Simulation summary

* monoclinic SrSiNb₂O₈ (C2/m, #12): DFT (r2SCAN) (remark: doubtful) conduction-band effective mass 1.99 m0